First-principles data

With PBE+D3, we obtain for KRbAl2Ge2O8 (P3) (remark: doubtful: it includes the strain energy of another functional's geometry) an E_mix (ref. RbAlGeO4 and KAlGeO4, both P63) of 1.384 meV atom⁻¹.